When TaNi9In2 (space group P4/mmm) is calculated with DFT (r2SCAN), the ⟨V_Bader⟩(Ta) is 12.4 Å³, the ⟨V_Bader⟩(Ni) is 12.0 Å³ and the ⟨V_Bader⟩(In) is 14.1 Å³.
We ran DFT (r2SCAN) on orthorhombic niobium tungsten boride NbWB2 (space group Amm2) and found that its B–B nearest-neighbor distance is 1.87 angstrom, its minimum tungsten–boron bond distance d_min is 2.36 angstrom and its minimum niobium–boron bond distance d_min is 2.37 angstrom.